Calculated properties

AuCl (I41/amd)
functional: r2SCAN+rVV10
B/G: 5.83
longitudinal speed of sound: 1.92 km s⁻¹
transverse speed of sound: 0.72 km s⁻¹
average speed of sound: 0.82 km s⁻¹
ΘD: 84 K
minimum lattice thermal conductivity: 0.22 W m⁻¹ K⁻¹